DFT results

[LAK on r²SCAN geometries] amorphous InGaZnO4 of low density (4.75 g/cm³), In atom (neighbours O at 2.16, 2.19, 2.19 and 2.29 Å; H at 1.72 Å; nearest metal Ga at 2.93 Å; 1.72 Å from the defect) at an O vacancy holding one H (charge -1; as H on metal; the missing O was bonded to 3 In; nearest metals In at 1.6 Å, In at 1.9 Å, In at 2.1 Å, Zn at 3.0 Å and Zn at 3.3 Å) (remark: such values missed their lab check, which had only other elements; a learned potential made the glass; it may ionize in a larger cell; metals trap two of the electrons, and in HSE06 such forms are almost never as stable as charge +1; the sign means little, as η is near 1): C_Q(¹¹⁵In) = -412 MHz, asymmetry ηQ of the quadrupole coupling tensor = 0.93